{"formula": "monoclinic zirconium dioxide", "case": "Ru dopant on a Zr site, charge -3, spin 1/2, about C1 symmetry, nucleus: Zr with 7 O at 2.12 to 2.30 Å and 1 Ru at 2.68 Å, 2.68 Å from the atom with the most spin", "xc": "PBEsol on HSE06 geometries", "remark": "hardly checked against measurements for such a metal; this charge is never the stable one; the isotropic part is numerically unsure by about 3 MHz; the isotropic part lacks core polarization", "isotropic ⁹¹Zr hyperfine coupling a [MHz]": 1.83}
{"formula": "ordered Hf0.5Zr0.5O2", "sg": "No. 7", "case": "Ta dopant on a Hf site, polar orthorhombic phase, Hf and Zr in alternate (001) planes, charge -2, spin 1/2, about C1 symmetry, nucleus: Zr with 7 O at 2.04 to 2.25 Å, 3.4 Å from the atom with the most spin", "xc": "r2SCAN on HSE06 geometries", "remark": "hardly checked against measurements for such a metal; this charge is never the stable one; the isotropic part is numerically unsure by about 3 MHz; the isotropic part lacks core polarization; in a test radical the isotropic part was over 25% off the all-electron value", "isotropic ⁹¹Zr hyperfine coupling a [MHz]": -11.5}